| compound | space group | case | functional | remark | result |
|---|---|---|---|---|---|
| COH* → OH* + C* on Co/Si-terminated CoSi2(110) | - | - | rev-vdW-DF2 | the surface itself rearranges | carbon-oxygen distance in the activated complex (bond being broken) 1.80 Å; ν_imag of the transition state (magnitude, slab frozen) 369 1/cm; net adsorbate charge at the transition state from Bader analysis -1.51 e; zero-point energy correction to the forward activation energy -0.05 eV |
| gaseous SiCl2(OMe)⁻ | - | singlet, anion of: dichloro(methoxo)silicon | ωB97X-D3(BJ) | - | distance between the central Si atom and a coordinating Cl atom 2.243 Å; Si–O distance 1.685 Å; Cl–Si–Cl angle 95 deg; angle Cl-Si-O 98 deg |
| orthorhombic NiSi (nickel monosilicide) | Pnma | Cl at the Si position (Cl_Si) | DFT (PBEsol) | not checked against measurements | formation energy relative to the most stable Cl site in the extreme Ni-rich limit, where a native defect has zero formation energy 0.00 eV; formation energy relative to the most stable Cl site in the extreme Si-rich limit, where a native defect has zero formation energy 0.50 eV; formation energy above that of the most favorable Cl site, for chemical potentials at the middle of their allowed range 0.00 eV |
| gas-phase reaction TaCl3 → TaCl2 + Cl | - | - | a collision-limit estimate on PBE0-D3(BJ) with Lindemann falloff | not checked against measurements; a ground state's spin is unsure; the products need a change of spin | log₁₀ k_ub (s⁻¹), upper bound at T = 300 °C and p(N2) = 100 Pa -27.2 |